gaseous BMe2(SiCl3), name: dimethyl(trichlorosilyl)borane | ωB97X-D3(BJ) | zero-point vibrational energy 2.268 eV
gaseous BH2(NMe2), name: (dimethylamino)borane | ωB97X-D3(BJ) | zero-point vibrational energy 2.872 eV
gaseous ZnMe(OMe)⁺, doublet, cation of: methoxo(methyl)zinc | ωB97X-D3(BJ) | zero-point vibrational energy 2.026 eV
gaseous Mo(MeCp)(CO), name: carbonyl(methylcyclopentadienyl)molybdenum | ωB97X-D3(BJ) (remark: a ground state's spin is unsure) | zero-point vibrational energy 3.288 eV
gaseous AlCl2(NCO)⁻, doublet, anion of: dichloro(isocyanato)aluminium | ωB97X-D3(BJ) | zero-point vibrational energy 0.439 eV | smallest harmonic wavenumber 28 cm^-1 | max. harmonic vib. freq. 2352 cm^-1
gaseous In(NH2)3, name: triamidoindium | ωB97X-D3(BJ) | zero-point vibrational energy 2.036 eV
gaseous HfCl2(OMe)⁺, singlet, cation of: dichloro(methoxo)hafnium | ωB97X-D3(BJ) | zero-point vibrational energy 1.217 eV | smallest harmonic wavenumber 48 cm^-1 | max. harmonic vib. freq. 3195 cm^-1
gaseous OsF6⁺, doublet, cation of: osmium hexafluoride | ωB97X-D3(BJ) | zero-point vibrational energy 0.418 eV | smallest harmonic wavenumber 115 cm^-1 | max. harmonic vib. freq. 832 cm^-1
gaseous CuCl(CO)⁺, doublet, cation of: carbonylchlorocopper | ωB97X-D3(BJ) | zero-point vibrational energy 0.226 eV
gaseous AsOI, name: iodooxoarsenic | ωB97X-D3(BJ) | zero-point vibrational energy 0.095 eV